According to r2SCAN on HSE06 geometries, F on C's site next to Sc on Si's site in 4H-SiC [P63mc] (4H polytype, charge -1, spin 1/2, on the hexagonal site of Si and the quasi-cubic site of C, about Cs symmetry, nucleus: C with 4 Si at 1.84 to 1.90 Å, 3.55 Å from the atom with the most spin, mean of 2 alike) (remark: in a test radical the isotropic part was over 25% off the all-electron value) has an isotropic HFCC for ¹³C of 11.9 MHz and an anisotropic ¹³C HFC A_aniso (A∥ = A_iso + 2A_aniso) of 2.42 MHz.